Computed values

r2SCAN meta-GGA gives FeCo5Al4 (P4/mmm) (remark: without LO-TO splitting) a highest zone-center phonon of 419 cm-1.

DFT-LDA predicts that fluorine replacing oxygen (F_O) in Y4O (yttrium oxide) (Pm-3m) (1 out of 8) has a density of states within about 0.4 eV of the Fermi level of 1.176 states/eV per atom.